Computed values

[harmonic transition-state theory on RPBE//rev-vdW-DF2] loss of one O atom from adsorbed CO2 to the Ir(211) surface, leaving CO* and O*, at an oxygen precoverage of 5.5 atoms per nm², lateral cell area: 1.09 nm² (remark: the reactant is unbound in this method, so this means little): log10 kf(200 °C) in s⁻¹ = -3.7, log10 kf(300 °C) in s⁻¹ = -1.3, log10 kf(400 °C) in s⁻¹ = 0.5
[harmonic transition-state theory on rev-vdW-DF2] Al–ligand bond scission on Al-terminated NiAl(100) (Al(CH3CH(CH2)CH3)Cl2* → AlCl2* + CH3CH(CH2)CH3*) (remark: this method missed its lab check on barriers; the barrier may be far too high, as the top wasn't joined to the reactant; no saddle, as the path falls straight to the products): log10 kf(200 °C) in s⁻¹ = 6.8, log10 kf(300 °C) in s⁻¹ = 7.8, log10 kf(400 °C) in s⁻¹ = 8.5, log10 of the reverse rate coefficient in s⁻¹ per surface site at 300 °C, for unit coverages of the reacting species = 7.7, log10 of the fraction of gas-phase collisions with the surface that lead to reaction at 300 °C = 0.0
[harmonic transition-state theory on optB88-vdW//rev-vdW-DF2] reaction RhCp(CO)2* → Rh(cyclo[CCHCHCHCH])(CO)2* + H* on Rh(211) precovered with 11.2 H per nm², lateral cell area: 1.78 nm² (remark: the same calculation in rev-vdW-DF2 missed its lab check on clean surfaces' barriers; an adsorbate's ring lies on the surface, and has nearly left its metal; the barrier may be too low, as DFT didn't follow the whole path; DFT didn't follow the whole path; the saddle is mainly another motion than the bond's breaking; may be too fast, as any rise to the separated fragments isn't counted): log10 kf(200 °C) in s⁻¹ = 6.1, log10 kf(300 °C) in s⁻¹ = 7.4, log10 kf(400 °C) in s⁻¹ = 8.3
[harmonic transition-state theory on RPBE//rev-vdW-DF2] the reaction MoO2Br2* → MoOBr2* + O* on Mo(110) precovered with 14.3 Al per nm², 1.12 nm² cell (remark: an adsorbed state may be short-lived; it may split as it lands; the barrier may be far too high, as the top wasn't joined to the reactant; no saddle, as the path falls straight to the products; may be too fast, as any rise to the separated fragments isn't counted): log10 kf(200 °C) in s⁻¹ = 8.8, log10 kf(300 °C) in s⁻¹ = 9.5, log10 kf(400 °C) in s⁻¹ = 9.9